Computed values

Crystal	Symmetry	System	Functional	Result
La$_2$PtRu$_3$	R-3m, rhombohedral	with the lattice vectors of La$_2$Ru$_3$Co	PBEsol	mean nearest-neighbour distance 2.799 angstrom; mean distance between the platinum site and the 6 closest atoms 2.658 angstrom
Ge$_2$Mo	Fddd, orthorhombic	with the lattice vectors of TiGe$_2$	r2SCAN	mean nearest-neighbour distance 2.619 angstrom; mean distance between the molybdenum site and the 10 closest atoms 2.784 angstrom
C$_2$Si$_2$VW$_3$	P3m1, trigonal	with the lattice vectors of W$_3$TiC$_2$Si$_2$	PBEsol	mean nearest-neighbour distance 2.232 angstrom; mean distance between the vanadium site and the 3 closest atoms 2.062 angstrom
AlMo$_2$W	P4/mmm, tetragonal	with the lattice vectors of Ti$_2$WAl	r2SCAN	mean nearest-neighbour distance 2.754 angstrom; mean distance between the molybdenum site and the 14 closest atoms 2.941 angstrom
Al$_2$Ta$_3$Zr	Fmm2, orthorhombic	with the lattice vectors of ZrTa$_3$Ga$_2$	r2SCAN	mean nearest-neighbour distance 2.681 angstrom; mean distance between the aluminum site and the 10 closest atoms 2.705 angstrom
hcp Fe	-	(11-20) in-plane biaxial strain of +1.5%, no out-of-plane cell relaxation	r2SCAN	mean nearest-neighbour distance 2.410 angstrom; shortest Fe–neighbor distance in the first coordination shell 2.410 angstrom; distance from Fe to its farthest first-shell neighbor 2.461 angstrom
AgNO$_3$	R-3c, rhombohedral	under +3% shear between [0001] and [11-20]	r2SCAN	mean nearest-neighbour distance 1.489 angstrom; shortest O–neighbor distance in the first coordination shell 1.256 angstrom; distance from O to its farthest first-shell neighbor 1.258 angstrom
Pb2SnCdSe4	Pm	on the lattice of Pb2SnZnSe4	r2SCAN	mean nearest-neighbour distance 2.721 angstrom; mean distance between the cadmium site and the 4 closest atoms 2.673 angstrom
Al$_4$As$_3$InN$_2$	R3m, rhombohedral	with the lattice vectors of InGa$_4$N$_2$As$_3$	r2SCAN	mean nearest-neighbour distance 2.219 angstrom; mean first-shell distance at the Al site 2.311 angstrom
PbSTe	P63mc	on the lattice of SnSTe	rVV10	mean nearest-neighbour distance 2.929 angstrom; mean distance between the lead site and the 6 closest atoms 3.022 angstrom
Ga$_5$P$_4$Sb	Imm2, orthorhombic	(100) in-plane biaxial strain of +1%, no out-of-plane cell relaxation	HSE06	mean nearest-neighbour distance 2.410 angstrom; shortest Sb–neighbor distance in the first coordination shell 2.578 angstrom; distance from Sb to its farthest first-shell neighbor 2.637 angstrom
AlCuLiSc	F-43m, cubic	with the lattice vectors of LiScAuAl	r2SCAN	mean nearest-neighbour distance 2.772 angstrom; mean distance between the copper site and the 8 closest atoms 2.772 angstrom
AlPt$_2$	Fm-3m, cubic	with the lattice vectors of Au$_2$Al	r2SCAN	mean nearest-neighbour distance 2.615 angstrom; mean distance between the platinum site and the 4 closest atoms 2.615 angstrom
AlIrLi$_2$O$_4$	P2/m, monoclinic	(100) in-plane biaxial strain of +2%, no out-of-plane cell relaxation	r2SCAN	mean nearest-neighbour distance 2.010 angstrom; shortest O–neighbor distance in the first coordination shell 1.894 angstrom; distance from O to its farthest first-shell neighbor 2.335 angstrom
O$_9$PbTi$_4$	C2, monoclinic	with the lattice vectors of PbGe$_4$O$_9$	HSE06	mean nearest-neighbour distance 1.849 angstrom; mean first-shell distance at the Ti site 1.849 angstrom
GeIrSi$_3$V$_3$	R3, rhombohedral	with the lattice vectors of Co$_3$IrGeSi$_3$	r2SCAN	mean nearest-neighbour distance 2.323 angstrom; mean distance between the vanadium site and the 13 closest atoms 2.587 angstrom
Al$_3$AsP$_2$	I-4m2, tetragonal	(110) in-plane biaxial strain of +1%, no out-of-plane cell relaxation	PBEsol	mean nearest-neighbour distance 2.405 angstrom; shortest Al–neighbor distance in the first coordination shell 2.395 angstrom; distance from Al to its farthest first-shell neighbor 2.454 angstrom
Al$_5$As$_3$Sb$_2$	R3m, rhombohedral	with the lattice vectors of Ga$_5$As$_3$Sb$_2$	r2SCAN	mean nearest-neighbour distance 2.493 angstrom; mean distance between the aluminum site and the 4 closest atoms 2.540 angstrom
CdSe$_2$Te$_2$Zn$_3$	Cm, monoclinic	(001) in-plane biaxial strain of +3.6%, no out-of-plane cell relaxation	HSE06	mean nearest-neighbour distance 2.595 angstrom; shortest Cd–neighbor distance in the first coordination shell 2.717 angstrom; distance from Cd to its farthest first-shell neighbor 2.878 angstrom
Ca$_2$O$_8$Sn$_3$	C2/m, monoclinic	uniaxial ε_[010] = +2%, ε$_⊥$ = 0	r2SCAN	mean nearest-neighbour distance 2.105 angstrom; shortest Sn–neighbor distance in the first coordination shell 2.052 angstrom; distance from Sn to its farthest first-shell neighbor 2.186 angstrom
S$_6$Sn$_2$Ti	C2/m, monoclinic	with the lattice vectors of Sn$_2$TiSe$_6$	rVV10	mean nearest-neighbour distance 2.587 angstrom; mean distance between the sulfur site and the 3 closest atoms 2.629 angstrom
Ba$_2$Nb$_2$O$_8$Sr	R-3m, rhombohedral	with the lattice vectors of Ba$_2$SrV$_2$O$_8$	r2SCAN	mean nearest-neighbour distance 1.985 angstrom; mean distance between the niobium site and the 4 closest atoms 1.829 angstrom
CsRbSe	P4/nmm, tetragonal	with the lattice vectors of CsKSe	HSE06	mean nearest-neighbour distance 3.381 angstrom; mean distance between the rubidium site and the 4 closest atoms 3.354 angstrom
CdMgSSe	Pmm2, orthorhombic	(001) in-plane biaxial strain of -2.25%, no out-of-plane cell relaxation	HSE06	mean nearest-neighbour distance 2.648 angstrom; shortest Se–neighbor distance in the first coordination shell 2.637 angstrom; distance from Se to its farthest first-shell neighbor 2.775 angstrom
AgO$_4$ScSr$_2$	P4/mmm, tetragonal	with the lattice vectors of Ba$_2$ScAgO$_4$	HSE06	mean nearest-neighbour distance 2.204 angstrom; mean distance between the strontium site and the 8 closest atoms 2.815 angstrom
Ag$_3$BiO$_6$Tl$_2$	C2/m, monoclinic	(100) in-plane biaxial strain of +1.6%, no out-of-plane cell relaxation	HSE06	mean nearest-neighbour distance 2.160 angstrom; shortest Tl–neighbor distance in the first coordination shell 2.297 angstrom; distance from Tl to its farthest first-shell neighbor 2.316 angstrom
BaAgAuF6	C2, no. 5	+6.75% shear, axes [001] and [010]	r2SCAN	mean nearest-neighbour distance 2.092 angstrom; shortest Ag–neighbor distance in the first coordination shell 2.144 angstrom; distance from Ag to its farthest first-shell neighbor 2.409 angstrom
In2Ga2P3As	R3m	on the lattice of In2Ga2P3Sb	r2SCAN	mean nearest-neighbour distance 2.501 angstrom; mean distance between the arsenic site and the 4 closest atoms 2.522 angstrom
α-Bi$_2$Te$_3$	-	uniaxial ε_[11-20] = +3%, ε$_⊥$ = 0	r2SCAN+D3(BJ)	mean nearest-neighbour distance 3.101 angstrom; shortest Bi–neighbor distance in the first coordination shell 3.061 angstrom; distance from Bi to its farthest first-shell neighbor 3.281 angstrom
Al$_2$As$_4$BGa	P3m1, trigonal	with the lattice vectors of GaAl$_2$BP$_4$	r2SCAN	mean nearest-neighbour distance 2.232 angstrom; mean first-shell distance at the As site 2.278 angstrom
TaPd2Al	P4/mmm	+2% biaxial strain in the (001) plane, other dimensions held	r2SCAN	mean nearest-neighbour distance 2.695 angstrom; shortest Al–neighbor distance in the first coordination shell 2.630 angstrom; distance from Al to its farthest first-shell neighbor 2.944 angstrom
Se$_4$Sn$_5$Te	I4/mmm, tetragonal	with the lattice vectors of Pb$_5$Se$_4$Te	r2SCAN	mean nearest-neighbour distance 2.954 angstrom; mean distance between the tin site and the 6 closest atoms 3.129 angstrom